First-principles data

According to r2SCAN+rVV10 with HSE06 band edges, P21/m In6S7(001) on P3121 GeO2(10-11) has a valence band offset of In$_6$S$_7$ with respect to GeO$_2$ of 3.61 eV and a conduction band offset of In$_6$S$_7$ with respect to GeO$_2$ of -1.11 eV.

At the r2SCAN+rVV10 with HSE06 band edges level, I41/amd NbBO4(110) on P-4m2 Si3Ge(210) [diamond structure (310)] shows a valence band offset of NbBO$_4$ with respect to Si$_3$Ge of -3.55 eV and a conduction band offset of NbBO$_4$ with respect to Si$_3$Ge of -0.0719 eV.